Computed values

crystal	system	method	remark	result	experiment
Ta2C (01−11)/Sr (001) interface	-	r2SCAN+rVV10	-	work of interfacial separation per unit area 1.58 J/m2; work of adhesion (capped at twice the metal surface energy) 0.84 J/m2; Young contact angle θY 0 deg; interfacial spacing d 2.67 Å	-
MgPSe3 on InSe	-	r2SCAN+rVV10 with HSE06 band edges	-	CBM of MgPSe3 relative to InSe 0.508 eV	-
film of AlGaN2 (010) on WSi2 (001)	-	r2SCAN+rVV10	this method missed its lab check	bulk-crystal DC dielectric constant of the film material in the thickness direction 8.62; ion-clamped dielectric constant of the film's bulk crystal perpendicular to the film plane 4.74	-
interface between PtGe2 and AlGaSb2 (001)	-	DFT-r2SCAN	-	interfacial energy 0.28 J/m2	-
ZnMgTe (75% Zn)/CdSTe (31.25% Te) heterostructure, pseudomorphic on GaSb(001)	-	HSE06 + SOC	-	CBM of CdS0.6875Te0.3125 relative to Zn0.75Mg0.25Te -1.217 eV; VBM of Zn0.75Mg0.25Te relative to CdS0.6875Te0.3125 0.375 eV; theoretical band gap of Zn0.75Mg0.25Te 2.140 eV; theoretical band gap of CdS0.6875Te0.3125 1.298 eV	-
interface between TaPt2 and GaN (000-1)	-	r2SCAN with HSE06 band edges	this method failed its lab check	n-SBH 1.47 eV; p-SBH 1.68 eV	-
Mo with F in solid solution (600 K)	-	DFT-r2SCAN	-	segregation energy at the most favorable site -3.159 eV; solute misfit volume -1.636 Å3	-
SrTiO3 (100) on top of orthorhombic BaTiO3 (100)	-	r2SCAN+rVV10 with HSE06 band edges	-	VBM of SrTiO3 relative to BaTiO3 0.09 eV; CBM of SrTiO3 relative to BaTiO3 -0.09 eV	the interface of SrTiO3 with BaTiO3: valence band offset 0 eV (in size)
Bi in place of Si at the interface of CoSi2(001) on Si(001), sevenfold	1.69×10¹⁴ per cm²	DFT-r2SCAN	the contact is strongly strained; the reference site may not be converged; an idealized interface; this method failed its lab check	energy of segregation from the silicon interior to the interface -0.52 eV; impurity segregation energy (interface minus bulk CoSi2) -1.84 eV; partition energy in CoSi2 relative to Si 1.32 eV	-
Ti (10-11)/ML phosphorene contact	-	r2SCAN+rVV10 with HSE06 band edges	the sheet didn't stay whole; this method failed a lab check: a barrier's change between two contacts, against spectra	n-SBH 0.938 eV; p-SBH 0.579 eV	-
hexagonal CdSe (11-20) on top of NaScO2 (10-14)	-	r2SCAN+rVV10 with HSE06 band edges	-	VBM of CdSe relative to NaScO2 1.05 eV; CBM of CdSe relative to NaScO2 -3.27 eV	-
crystalline Hf3YN4/amorphous Al2O3 gate stack, with 7 interfacial O atoms per nm²	-	DFT-r2SCAN	a learned potential made the glass	work function Φ of the detached electrode 4.599 eV	-
crystalline Hf3TiN4/amorphous Al2O3 gate stack, with 2 interfacial O atoms per nm²	-	DFT-r2SCAN	a learned potential made the glass	work function Φ of the detached electrode 4.785 eV; W_sep (unrelaxed) 3.863 J/m2	-
film of Cu2CdSiS4 (110) on AlGaN2 (010) [wurtzite (10-10)]	-	r2SCAN+rVV10	-	interface separation energy 0.80 J/m2; d_min (film–substrate) 1.94 Å; interface dipole potential step ΔV 0.52 eV	-
film of BaPd (010) on MgGeO3 (110)	-	r2SCAN+rVV10	this method failed a lab check: work of separation	interface separation energy 0.76 J/m2	-
film of HfN (100) on ZnGeAs2 (110)	-	r2SCAN+rVV10	this method failed a lab check: work of separation	interface separation energy 1.77 J/m2	-
film of Sb2Te (0001) on Nb2O5 (100)	-	r2SCAN+rVV10	-	d_min (film–substrate) 3.03 Å; interface dipole potential step ΔV -0.76 eV	-
Cr(110) on SiO2(100) (rutile structure)	-	r2SCAN+rVV10 with HSE06 band edges	the interface didn't stay intact	n-SBH 3.67 eV	Cr on SiO2 (amorphous): Schottky barrier for electrons 3.28 eV (film, SiO2 electron affinity taken as 0.9 eV, C-V)
SrTi0.5Ge0.5O3/LaGa0.75Sc0.25O3 heterostructure, pseudomorphic on SrTi0.5Ge0.5O3(001)	-	a dielectric-dependent hybrid + SOC	this method failed a lab check: barrier for electrons	CBM of LaGa0.75Sc0.25O3 relative to SrTi0.5Ge0.5O3 1.818 eV	-
P63/m Si3N4(11-20) on Imma MgB7(011)	-	r2SCAN+rVV10	-	interface separation energy 2.66 J/m2; d_min (film–substrate) 1.56 Å; interface dipole potential step ΔV 1.74 eV	-
film of Cu (110) on AlF3 (01-12)	-	r2SCAN+rVV10	-	d_min (film–substrate) 2.04 Å; interface dipole potential step ΔV -0.24 eV	-
P63/mmc Ru(0001) on Fm-3m CaF2(111)	-	r2SCAN+rVV10	-	d_min (film–substrate) 2.26 Å; interface dipole potential step ΔV 1.40 eV	-
film of Si3Ge (110) [diamond structure (100)] on BaO2 (001)	-	r2SCAN+rVV10	-	interface separation energy 1.89 J/m2; d_min (film–substrate) 1.55 Å; interface dipole potential step ΔV 0.37 eV	-
Ti2N (110) contact on cubic ZrO2 (111)	-	r2SCAN+rVV10 with HSE06 band edges	this method failed a lab check: a barrier's change between two metals on one substrate	n-SBH 0.84 eV; p-SBH 4.15 eV	-
S replacing Si at the interface between C49-TiSi2(010) and Si(001)	1.69×10¹⁴ cm⁻²	DFT-HSE06	a nearly equal site gives another shift; the contact is strongly strained; an idealized interface; the same calculation in r2SCAN failed its lab check	relative energy when substituting for Si in the bulk-like region of Si (main interface site = 0) 3.39 eV; energy change on moving the impurity from the main interface site to a substitutional site in the third atomic layer of Si 2.03 eV; substitutional site energy on the Si site in the first atomic layer of C49-TiSi2, relative to the main interface site 0.00 eV; E(X_Si, bulk C49-TiSi2) − E(main interface site) 2.57 eV	-
Nb3Ta/amorphous HfO2 gate stack	-	DFT-r2SCAN	a learned potential made the glass; this method failed a lab check: effective work function on HfO₂	Φm,eff 3.804 eV	-
MgF2 (100)/NiAl (110) interface	-	r2SCAN+rVV10	this method failed a lab check: a work of adhesion's change between two substrates	work of interfacial separation per unit area 0.33 J/m2; work of adhesion (capped at twice the metal surface energy) 0.33 J/m2; Young contact angle θY 146 deg	-
Sr-terminated SrHfO3 (101)/V (110) interface	-	r2SCAN+rVV10	-	interfacial spacing d 2.35 Å	-
film of FeNi (001) on HfO2 (010) [Pbca]	-	r2SCAN+rVV10	-	d_min (film–substrate) 2.05 Å; interface dipole potential step ΔV 1.38 eV	-
BAs (110) on top of MgTa2O6 (101)	-	r2SCAN+rVV10 with HSE06 band edges	-	VBM of BAs relative to MgTa2O6 3.86 eV; CBM of BAs relative to MgTa2O6 1.17 eV	-
Li as an interstitial at the interface of Ge on Si(111)	1.95×10¹⁴ per cm²	DFT-HSE06	-	energy of segregation from the silicon interior to the interface 0.05 eV; energy of segregation from the germanium interior to the interface -0.10 eV; transfer energy from bulk Si to bulk Ge 0.15 eV	-
interface between VB and CdTe (001)	-	r2SCAN with HSE06 band edges	this method failed its lab check	n-SBH 0.37 eV; p-SBH 0.88 eV	-